## tetragonal P42/nmc phase of ZrO2 with selenium on 3.12% of the anion sites, stress-free, Zr32O62Se2 cell
r²SCAN+rVV10 results
remark: the tetragonal cell is distorted, and is tetragonal only on average; the cell is held, and may deform if free
mean Born effective charge of Zr: 5.38 e
mean Born effective charge of O: -2.72 e
mean Born effective charge of Se: -1.64 e